Simulation summary

When Hf2CoCu [Fm-3m] is calculated with HSE06, the lowest optical-branch frequency at the BZ center (negative for an imaginary mode) is 29.13 cm^-1. When tetragonal MgNbPt2 [P4/mmm, #123] is calculated with PET-OMat-S (machine-learned potential), the lowest optical-branch frequency at the BZ center (negative for an imaginary mode) is 86.95 cm^-1. When tetragonal RuRh3Al4 [P4/mmm, #123] is calculated with PBEsol, the lowest optical-branch frequency at the BZ center (negative for an imaginary mode) is 97.41 cm^-1, the 300 K lattice-scattering resistivity in the basal plane is 5.008 micro-ohm cm, the c-axis ρ_e-ph at 300 K is 4.276 micro-ohm cm, the electron-phonon coupling constant λ is 0.100 and the electronic MFP λ_e (T = 300 K) is 48.13 nm. When V6SnSb [Pm-3] is calculated with PBEsol, the lowest optical-branch frequency at the BZ center (negative for an imaginary mode) is 104.1 cm^-1, the electron-phonon coupling constant λ is 0.679 and the electronic MFP λ_e (T = 300 K) is 2.077 nm. We ran r²SCAN on orthorhombic Sc3Pt2Al [Immm, #71] and found that its lowest optical-branch frequency at the BZ center (negative for an imaginary mode) is 58.37 cm^-1. We ran r²SCAN on hexagonal ordered CuGa0.5Al0.5O2 [P-6m2, #187] and found that its lowest optical-branch frequency at the BZ center (negative for an imaginary mode) is 36.33 cm^-1, its κ_l,avg (300 K) is 31.94 W/m·K, its lattice thermal conductivity parallel to c (300 K) is 39.66 W/m·K and its average lattice thermal conductivity of the isotopically pure crystal at 300 K is 32.47 W/m·K. We ran PBEsol on orthorhombic Pt4AgTiCu4 [Pmmm, #47] (-1.5% biaxial strain in the (100) plane) and found that its lowest optical-branch frequency at the BZ center (negative for an imaginary mode) is 45.98 cm^-1. We ran r²SCAN on monoclinic PtAu5 [C2/m, #12] (at 4 GPa) and found that its lowest optical-branch frequency at the BZ center (negative for an imaginary mode) is 61.60 cm^-1. When orthorhombic ZrAuLi2 [Pmm2, #25] is calculated with PBEsol, the lowest optical-branch frequency at the BZ center (negative for an imaginary mode) is 111.5 cm^-1, the electron-phonon coupling constant λ is 0.555 and the electronic MFP λ_e (T = 300 K) is 3.287 nm. We ran LDA on L21 HfNi2Ga and found that its lowest optical-branch frequency at the BZ center (negative for an imaginary mode) is 119.0 cm^-1. We ran SevenNet-0 (machine-learned potential) on cubic NbCo2Ti [Fm-3m, #225] and found that its lowest optical-branch frequency at the BZ center (negative for an imaginary mode) is -78.64 cm^-1. When hexagonal RbSrCO3F [P-6m2, #187] is calculated with PBEsol, the lowest optical-branch frequency at the BZ center (negative for an imaginary mode) is 85.18 cm^-1, the direction-averaged optical dielectric constant is 2.446, the n_avg (long-wavelength limit, mean over directions) is 1.564 and the n_e − n_o is -0.117. We ran PBEsol on MgCu2SnS4 [P-42m] and found that its lowest optical-branch frequency at the BZ center (negative for an imaginary mode) is 63.94 cm^-1, its κ_l,avg (300 K) is 7.599 W/m·K, its κ_ph(300 K) perpendicular to the c axis is 8.079 W/m·K, its lattice thermal conductivity parallel to c (300 K) is 6.637 W/m·K and its average lattice thermal conductivity of the isotopically pure crystal at 300 K is 7.720 W/m·K. When rhombohedral Cd3BeS2Te2 [R3m, #160] is calculated with PBEsol, the lowest optical-branch frequency at the BZ center (negative for an imaginary mode) is 24.53 cm^-1. When tetragonal ordered Mg0.25Hg0.25Zn0.5Se [P-4m2, #115] (-3% biaxial strain in the (001) plane) is calculated with r²SCAN, the lowest optical-branch frequency at the BZ center (negative for an imaginary mode) is 21.92 cm^-1. We ran PBEsol on trigonal ordered InP0.5As0.375Sb0.125 [P3m1, #156] and found that its lowest optical-branch frequency at the BZ center (negative for an imaginary mode) is 21.24 cm^-1.